First-principles data

We ran r2SCAN+U on SrNiO3 [P-3c1] and found that its magnetic moment per atom is 0.00 μB per atom.
When Na<sub>2</sub>ThMoO<sub>6</sub> [#36] is calculated with r2SCAN, the D<sub>calc</sub> is 5.21 g/cm³, the energy above the convex hull of competing phases is 155 meV atom⁻¹ and the crystal binding energy relative to isolated atoms is 5.74 eV/atom.